formation of the Ru(CO)₂⁻ product ion from gas-phase Ru(CO)₂(PH₃)⁻ by PH₃ loss by ωB97M-V//ωB97X-D3(BJ) (remark: not checked against measurements) -> dissociation energy at 0 K 1.26 eV
reaction RuI⁺(g) → Ru⁺(g) + I(g) by ωB97M-V//ωB97X-D3(BJ) (remark: not checked against measurements; includes a large, rough spin-orbit shift; an atom's spin-orbit lowering may be too small) -> dissociation energy at 0 K 1.61 eV
formation of the Rh(CO)₂⁻ product ion from gas-phase Rh(CO)₃⁻ by CO loss by ωB97M-V//ωB97X-D3(BJ) (remark: not checked against measurements) -> dissociation energy at 0 K 1.59 eV
I⁺ elimination from CF₂BrI⁺ in vacuum to yield CF₂Br by ωB97M-V//ωB97X-D3(BJ) (remark: not checked against measurements) -> dissociation energy at 0 K 2.43 eV
gas-phase dissociation AsCl2(NEtMe)⁺ → AsCl2 + NEtMe⁺ (rearranged) by ωB97M-V//ωB97X-D3(BJ) (remark: not checked against measurements; the ion is at best metastable) -> dissociation energy at 0 K -0.60 eV
gas-phase dissociation Ru(CO)3(thf)⁺ → Ru(CO)3 + THF⁺, thf: tetrahydrofuran by ωB97M-V//ωB97X-D3(BJ) (remark: not checked against measurements) -> dissociation energy at 0 K 4.12 eV
SiCl₂(SH)⁺ → SiCl₂⁺ + SH (gas phase) by ωB97M-V//ωB97X-D3(BJ) (remark: not checked against measurements) -> dissociation energy at 0 K 4.21 eV
reaction BiI⁺(g) → Bi⁺(g) + I(g) by ωB97M-V//ωB97X-D3(BJ) (remark: not checked against measurements; an atom's spin-orbit lowering may be too small) -> dissociation energy at 0 K 1.44 eV
gas-phase dissociation SiH3(hmds)⁺ → SiH2(hmds)⁺ + H, hmds: bis(trimethylsilyl)amido by ωB97M-V//ωB97X-D3(BJ) (remark: not checked against measurements) -> dissociation energy at 0 K 1.47 eV
gas-phase reaction WH₂F⁻ → WHF⁻ + H by ωB97M-V//ωB97X-D3(BJ) (remark: not checked against measurements; a ground state's spin is unsure) -> dissociation energy at 0 K 2.82 eV
reaction Os(OH)₂⁺(g) → Os(OH)(g) + OH⁺(g) by ωB97M-V//ωB97X-D3(BJ) (remark: not checked against measurements; a ground state's spin is unsure) -> dissociation energy at 0 K 9.21 eV
gas-phase reaction FCN⁻ → CF⁻ + N, parent molecule: cyanogen fluoride by ωB97M-V//ωB97X-D3(BJ) (remark: not checked against measurements) -> dissociation energy at 0 K 7.15 eV
gas-phase dissociation AlMe(OAc)⁺ → AlMe⁺ + OAc by ωB97M-V//ωB97X-D3(BJ) (remark: not checked against measurements) -> dissociation energy at 0 K 6.03 eV
reaction RuF₃(OH)⁺(g) → RuF₂(OH)⁺(g) + F(g) by ωB97M-V//ωB97X-D3(BJ) (remark: not checked against measurements) -> dissociation energy at 0 K 2.57 eV
the gas-phase dissociation TiH(NHMe)3⁺ (rearranged) → TiH(NHMe)2 + NHMe⁺ (rearranged) by ωB97M-V//ωB97X-D3(BJ) (remark: not checked against measurements) -> dissociation energy at 0 K 3.25 eV
O⁺ elimination from AsOCl₃⁺ in vacuum to yield AsCl₃ by ωB97M-V//ωB97X-D3(BJ) (remark: not checked against measurements) -> dissociation energy at 0 K 6.09 eV
gas-phase dissociation Co(CO)(NO)(SMe2)⁺ → Co(CO)(NO) + Me2S⁺ by ωB97M-V//ωB97X-D3(BJ) (remark: not checked against measurements; spin-contaminated) -> dissociation energy at 0 K 3.25 eV
gas-phase dissociation ZnH(vinyl)⁺ → Zn(vinyl) + H⁺ by ωB97M-V//ωB97X-D3(BJ) (remark: not checked against measurements) -> dissociation energy at 0 K 7.71 eV
formation of the Hf(OH)₂⁻ product ion from gas-phase Hf(OH)₃⁻ by OH loss by ωB97M-V//ωB97X-D3(BJ) (remark: not checked against measurements) -> dissociation energy at 0 K 5.67 eV
the gas-phase dissociation SiEt(NMe2)2⁻ → SiEt(NMe2)⁻ + NMe2 by ωB97M-V//ωB97X-D3(BJ) (remark: not checked against measurements) -> dissociation energy at 0 K 3.37 eV
the gas-phase dissociation SnHCl2⁻ → SnCl2⁻ + H by ωB97M-V//ωB97X-D3(BJ) (remark: not checked against measurements) -> dissociation energy at 0 K 2.70 eV
the gas-phase dissociation RhBr(CO)2⁺ → Rh(CO)2⁺ + Br by ωB97M-V//ωB97X-D3(BJ) (remark: not checked against measurements; a ground state's spin is unsure) -> dissociation energy at 0 K 1.71 eV
the gas-phase dissociation Rh(CNMe)⁺ → Rh⁺ + CNMe, CNMe: methyl isocyanide by ωB97M-V//ωB97X-D3(BJ) (remark: not checked against measurements; unsure, as CCSD(T) disagrees; an atom's spin-orbit lowering may be too small) -> dissociation energy at 0 K 2.81 eV
Br⁻ formation from gas-phase SOBr₂⁻ by neutral loss of SOBr by ωB97M-V//ωB97X-D3(BJ) (remark: not checked against measurements) -> dissociation energy at 0 K 0.95 eV
gas-phase reaction IrO₂Cl⁻ → IrOCl⁻ + O by ωB97M-V//ωB97X-D3(BJ) (remark: not checked against measurements; unsure, as CCSD(T) disagrees; a ground state's spin is unsure) -> dissociation energy at 0 K 4.64 eV
gas-phase dissociation BMe2(NH2)⁺ → BMe(NH2) + CH3⁺ by ωB97M-V//ωB97X-D3(BJ) (remark: not checked against measurements) -> dissociation energy at 0 K 4.59 eV
dissociation of rearranged CCl₂I₂⁺ into CClI₂ and Cl⁺ in the gas phase by ωB97M-V//ωB97X-D3(BJ) (remark: not checked against measurements) -> dissociation energy at 0 K 6.63 eV
gas-phase dissociation PhSH⁺ → Ph⁺ + SH, parent molecule: benzenethiol by ωB97M-V//ωB97X-D3(BJ) (remark: not checked against measurements) -> dissociation energy at 0 K 3.63 eV
GeCl₃(OAc)⁺ → GeCl₃⁺ + OAc (gas phase) by ωB97M-V//ωB97X-D3(BJ) (remark: not checked against measurements) -> dissociation energy at 0 K 2.20 eV
O⁻ formation from gas-phase HfOI₂⁻ by neutral loss of HfI₂ by ωB97M-V//ωB97X-D3(BJ) (remark: not checked against measurements; spin-contaminated) -> dissociation energy at 0 K 8.12 eV
the gas-phase dissociation Te(NMe2)2⁺ → Te(NMe2)⁺ + NMe2 by ωB97M-V//ωB97X-D3(BJ) (remark: not checked against measurements; spin-contaminated) -> dissociation energy at 0 K 2.12 eV
formation of the TiF⁻ product ion from gas-phase TiF(OH)⁻ by OH loss by ωB97M-V//ωB97X-D3(BJ) (remark: not checked against measurements) -> dissociation energy at 0 K 4.99 eV